Computed values

## anatase TiO2 (I41/amd), vanadium (V, which isn't a vacancy) on Ti's site, charge -1, spin 1, about C2v symmetry, nucleus: Ti with 6 O at 1.88 to 1.99 Å, 3.75 Å from the atom with the most spin, mean of 2 alike
r²SCAN on HSE06 geometries results
remark: hardly checked against measurements for such a metal; in a test radical the isotropic part was over 25% off the all-electron value
A_iso(⁴⁷Ti): 0.81 MHz
dipolar hyperfine constant T for ⁴⁷Ti (A∥ = a_iso + 2T): 0.28 MHz

## 4H-SiC (P6_3mc), Ti-O pair (Ti_Si–O_i), 4H polytype, charge -1, spin 1/2, on the quasi-cubic site of Si, about Cs symmetry, nucleus: Ti with 1 O at 1.95 Å and 4 C at 2.03 to 2.08 Å, part of the defect and with the most spin
DD-PBE0 on HSE06 geometries results
remark: transition-metal guests' couplings missed their lab check; this charge is never the stable one; sensitive to the k-mesh; much of the isotropic part may be the PAW potential's error; rough, as it's sensitive to the k-mesh; the orbital term is left out, and may be large
A_iso(⁴⁷Ti): 4.08 MHz